Simulation summary

formula; space group; system; method; remark; result
Sr3YFeO6; R-3c; (10-11) surface, ending in half a plane of Fe over O; r²SCAN+U; -; local moment on the iron atoms nearest the surface 3.17 μB
BaMg2(PO4)2; R-3; (01-15) surface, ending in O over O; r2SCAN meta-GGA; -; Δz of surface O (positive away from the slab center) 0.05 angstrom
CaMgB14(110) surface; Imma; terminated by half a layer of Mg, with 2 B beneath, from the bulk band edges; r2SCAN meta-GGA; -; ionisation energy 5.05 eV
ε1-Cu3Ge; Pmmn; As in dilute solid solution; r2SCAN meta-GGA; it replaces Ge; "enthalpy of dissolution per solute atom at saturation 0.31 eV; volume change ΔV 1.8 Å³ per solute atom"
Ag3AuSe2; I4132; interstitial H, in the growth that favours it most; r²SCAN with HSE06 band edges; -; formation energy with the Fermi level at midgap 1.47 eV
monoclinic HfO2; P21/c; complex formed by oxygen-site nitrogen and hafnium-site tantalum (NO–TaHf); r2SCAN meta-GGA; "N_O–Ta_Hf(+6) has rearranged away from the named sites; N_O–Ta_Hf(+6) may not be converged; N_O(+5) may not be converged"; complex binding energy (isolated defects minus complex) for (N_O-Ta_Hf)^{6+} from N_O^{5+} + Ta_Hf^{+} -1.23 eV
CaIn2O4; Fd-3m; calcium-on-indium antisite (CaIn); r²SCAN with HSE06 band edges; further charges may be stable; full width at half maximum of the emission band at 300 K for electron capture at charge 0 0.59 eV
Sm2CoScO6; P21/c; -; r2SCAN meta-GGA; -; "Co–O nearest-neighbor distance 1.92 angstrom; Sc–O nearest-neighbor distance 2.06 angstrom; Sm–O nearest-neighbor distance 2.32 angstrom"
ThCr2Si2-type BaCo2As2(103) surface; -; Co-terminated, with As beneath; r2SCAN meta-GGA; -; WF 3.42 eV
LaSiBO5; P31; neutral Si vacancy, Si-rich; r2SCAN meta-GGA; -; defect formation enthalpy ΔHf 11.78 eV
AgBi2F12; P-1; -; r²SCAN+rVV10; -; "exfoliation energy per unit area 19.7 meV/Å²; energy of exfoliation 33 meV per atom; ionization potential of the 2D sheet 9.89 eV"
SrZnSi; P63/mmc; -; r2SCAN meta-GGA; -; "Zn–Si nearest-neighbor distance 2.47 angstrom; Sr–Zn nearest-neighbor distance 3.35 angstrom"
luzonite Ga3AlAs4; -; self-localized hole; r2SCAN meta-GGA; no self-trapped carrier was found; stabilisation energy of the self-trapped state 0.00 eV
Ca2MgPt2(011) surface; Immm; Ca-terminated, with Pt beneath; r2SCAN meta-GGA; -; WF 3.02 eV
Ag2MgGeS4; I-4; Tb on Ag's site, site 2c at 0 0.5 0.25; HSE06 hybrid DFT; "further charges may be stable; 4f levels left out"; "(2+/0) CTL above the VBM 1.73 eV; (2+/0) CTL below the CBM 0.70 eV"
MnAuSb; F-43m; dilute Si solute; r2SCAN meta-GGA; it replaces Sb; "enthalpy of dissolution per solute atom at saturation 0.25 eV; volume change ΔV -11.8 Å³ per solute atom"